First-principles data

Task: estimate the DFT (PBE) result for monoclinic GaSc3B2N6 [No. 8] (remark: doubtful).
Answer: average electron effective mass 0.85 m₀

Q: What does PW91 give for rock-salt LaAs [Fm-3m] (remark: doubtful: it includes the strain energy of another functional's geometry)?
A: The formation energy is -1.58 eV atom⁻¹.
Experiment gives it a formation enthalpy of -73 kcal/mol (NaCl structure).

Q: What does DFT (PBEsol) give for the (001) facet of scheelite-type AgReO4 (slab thickness = 11.6 Å)?
A: The ionization potential is 7.10 eV.

Task: estimate the DFT (PBEsol) result for rhombohedral Mg2GeSiO6 [No. 146].
Answer: unit cell dimension a 4.872 Å and c 13.67 Å